DFT results

Fe₂Bi₅O₁₂ (space group C2/m) / r2SCAN+U shifted to the HSE06 gap / refractive index at 589 nm nearly normal to the bc plane: 2.43 / refractive index at 589 nm at 4° to the c axis: 2.95 / refractive index for 589 nm light polarised parallel to the b-axis: 3.01
LaTaO4 (space group P2/c) / r2SCAN shifted to the HSE06 gap / refractive index at 589 nm at 16° to the c axis: 2.02 / refractive index for 589 nm light polarised parallel to the b-axis: 2.05 / index of refraction at 589 nm along a principal axis tilted 23° from a: 2.15
C₁₂H₇NO₃ (space group P1̄) / r2SCAN+rVV10 shifted to the HSE06 gap / RI at 589 nm (vibration direction 13° from b): 1.54 / index of refraction at 589 nm along a principal axis tilted 27° from a: 2.09 / refractive index at 589 nm at 29° to the c axis: 2.63
CdPbOCl₂ (space group P2₁/c) / r2SCAN shifted to the HSE06 gap / principal refractive index at 589 nm (axis nearly normal to the ab plane): 2.06 / refractive index for 589 nm light polarised parallel to the b-axis: 2.08 / index of refraction at 589 nm along a principal axis tilted 7° from a: 2.09
AuCa₂Na₃O₆ (space group C2/m) / r2SCAN shifted to the HSE06 gap / principal refractive index at 589 nm (axis nearly normal to the ab plane): 2.10 / index of refraction at 589 nm along a principal axis tilted 9° from a: 2.19 / refractive index for 589 nm light polarised parallel to the b-axis: 2.20
AuCsTe₃ (space group C2/c) / r2SCAN+rVV10 shifted to the HSE06 gap / refractive index at 589 nm at 25° to the c axis: 3.71 / refractive index for 589 nm light polarised parallel to the b-axis: 3.36 / index of refraction at 589 nm along a principal axis tilted 12° from a: 3.46
PuLa₂Ca₃N₆ (space group C2/m) / r2SCAN shifted to the HSE06 gap / principal refractive index at 589 nm (axis nearly normal to the ab plane): 2.88 / index of refraction at 589 nm along a principal axis tilted 7° from a: 3.30 / refractive index for 589 nm light polarised parallel to the b-axis: 3.43
Bi₂AgCeLi₂ (space group P3̄m1) / r2SCAN shifted to the HSE06 gap / real part of the refractive index at 589 nm with the electric field perpendicular to c: 3.67 / refractive index n_c at 589 nm: 4.41
NaAg2Bi3S6 (space group C2/m) / r2SCAN shifted to the HSE06 gap + spin-orbit coupling / index of refraction at 589 nm along a principal axis tilted 11° from a: 4.44 / refractive index for 589 nm light polarised parallel to the b-axis: 4.79 / refractive index at 589 nm at 23° to the c axis: 4.72
Ra₃Li₄P₄ (space group Immm) / r2SCAN shifted to the HSE06 gap / refractive index n_a at 589 nm: 3.08 / refractive index for 589 nm light polarised parallel to the b-axis: 3.22 / refractive index n_c at 589 nm: 3.13
C₁₃H₁₅ClN₂O (space group P2₁) / r2SCAN+rVV10 shifted to the HSE06 gap / refractive index for 589 nm light polarised parallel to the b-axis: 1.59 / index of refraction at 589 nm along a principal axis tilted 25° from a: 1.97 / refractive index at 589 nm at 29° to the c axis: 2.08
KPb2Br5 (space group P21/c) / r2SCAN shifted to the HSE06 gap + spin-orbit coupling / refractive index for 589 nm light polarised parallel to the b-axis: 2.36 / index of refraction at 589 nm along a principal axis tilted 44° from a: 2.37 / refractive index at 589 nm at 44° to the c axis: 2.39 [measured: refractive index 2.247 (monoclinic, at 630 nm, greatest principal value)]
SbAsF₈ (space group P2₁/m) / r2SCAN+rVV10 shifted to the HSE06 gap / refractive index at 589 nm nearly normal to the bc plane: 1.50 / refractive index for 589 nm light polarised parallel to the b-axis: 1.54 / refractive index at 589 nm at 3° to the c axis: 1.57
Y2OTe2 (space group C2/m) / r2SCAN+rVV10 shifted to the HSE06 gap / refractive index for 589 nm light polarised parallel to the b-axis: 2.87 / refractive index at 589 nm at 5° to the c axis: 3.13 / refractive index at 589 nm nearly normal to the bc plane: 3.34
MgLiCsS₂ (space group C2/m) / r2SCAN+rVV10 shifted to the HSE06 gap / refractive index for 589 nm light polarised parallel to the b-axis: 2.00 / refractive index at 589 nm at 24° to the c axis: 2.00 / index of refraction at 589 nm along a principal axis tilted 54° from a: 2.01
Tl2SbOF5 (space group I4mm) / r2SCAN+rVV10 shifted to the HSE06 gap / real part of the refractive index at 589 nm with the electric field perpendicular to c: 1.82 / refractive index n_c at 589 nm: 1.79
MnCaRbCl₆ (space group C2) / r2SCAN+U+rVV10 shifted to the HSE06 gap / index of refraction at 589 nm along a principal axis tilted 37° from a: 1.55 / refractive index at 589 nm at 40° to the c axis: 1.79 / refractive index for 589 nm light polarised parallel to the b-axis: 1.83
TlKSiF₆ (space group P312) / r2SCAN shifted to the HSE06 gap + spin-orbit coupling / real part of the refractive index at 589 nm with the electric field perpendicular to c: 1.49 / refractive index n_c at 589 nm: 1.48
MoCaSr₂O₆ (space group C2/m) / r2SCAN shifted to the HSE06 gap / refractive index for 589 nm light polarised parallel to the b-axis: 2.18 / refractive index at 589 nm at 21° to the c axis: 2.19 / index of refraction at 589 nm along a principal axis tilted 55° from a: 2.21
barium arsenide (space group R3̄c) / r2SCAN+rVV10 shifted to the HSE06 gap / real part of the refractive index at 589 nm with the electric field perpendicular to c: 3.28 / refractive index n_c at 589 nm: 4.05
Ba₂FeHP₄O₁₄ (space group P1) / r2SCAN+U shifted to the HSE06 gap / RI at 589 nm (vibration direction 38° from b): 1.69 / refractive index at 589 nm at 35° to the c axis: 1.72 / index of refraction at 589 nm along a principal axis tilted 48° from a: 1.73
Tb₂NdK₃Te₆ (space group C2/m) / r2SCAN+rVV10 shifted to the HSE06 gap / index of refraction at 589 nm for light polarized perpendicular to the ab-plane: 2.59 / refractive index for 589 nm light polarised parallel to the b-axis: 2.93 / refractive index n_a at 589 nm: 2.93
calcium superoxide (space group P2/m) / r2SCAN+rVV10 shifted to the HSE06 gap / refractive index for 589 nm light polarised parallel to the b-axis: 1.77 / refractive index at 589 nm nearly normal to the bc plane: 1.87 / refractive index at 589 nm at 7° to the c axis: 2.07
Dy2O2(SO4) (space group C2/c) / r2SCAN shifted to the HSE06 gap / refractive index at 589 nm normal to the bc plane: 1.84 / refractive index n_c at 589 nm: 1.89 / refractive index for 589 nm light polarised parallel to the b-axis: 1.89
AgMnAs2O7 (space group C2) / r2SCAN+U shifted to the HSE06 gap / index of refraction at 589 nm along a principal axis tilted 14° from a: 2.20 / refractive index for 589 nm light polarised parallel to the b-axis: 2.09 / refractive index at 589 nm at 23° to the c axis: 2.36
V₂URbO₈ (space group P3̄m1) / r2SCAN+U shifted to the HSE06 gap / real part of the refractive index at 589 nm with the electric field perpendicular to c: 1.91 / refractive index n_c at 589 nm: 1.97
CrOF (space group Cmcm) / r2SCAN+U+rVV10 shifted to the HSE06 gap / refractive index n_a at 589 nm: 1.97 / refractive index for 589 nm light polarised parallel to the b-axis: 1.73 / refractive index n_c at 589 nm: 1.86
ZnK₃F₅ (space group I4/mcm) / r2SCAN shifted to the HSE06 gap / real part of the refractive index at 589 nm with the electric field perpendicular to c: 1.42 / refractive index n_c at 589 nm: 1.43
BiScIn2O6 (space group R3) / r2SCAN shifted to the HSE06 gap + spin-orbit coupling / real part of the refractive index at 589 nm with the electric field perpendicular to c: 2.35 / refractive index n_c at 589 nm: 2.28
Be2(BO3)Cl (space group R-3c) / r2SCAN shifted to the HSE06 gap / real part of the refractive index at 589 nm with the electric field perpendicular to c: 1.58 / refractive index n_c at 589 nm: 1.61
NiCaP₂O₇ (space group P2₁/c) / r2SCAN+U shifted to the HSE06 gap / principal refractive index at 589 nm (axis nearly normal to the ab plane): 1.68 / index of refraction at 589 nm along a principal axis tilted 4° from a: 1.70 / refractive index for 589 nm light polarised parallel to the b-axis: 1.70
NaZnScS₃O₁₂ (space group R3c) / r2SCAN shifted to the HSE06 gap / real part of the refractive index at 589 nm with the electric field perpendicular to c: 1.60 / refractive index n_c at 589 nm: 1.61